formula	space group	functional	D(E) averaged from about 0.2 eV below to about 0.2 eV above EF [states/eV per atom]	⟨vF⟩ [10⁵ m/s]	G_VRH [GPa]	isotropic Young's modulus in the Voigt–Reuss–Hill (VRH) scheme [GPa]	c11 [GPa]	c12 [GPa]
Li2AuSn	F-43m	DFT-PBEsol	0.247	10.71	28.41	74.53	80.37	58.74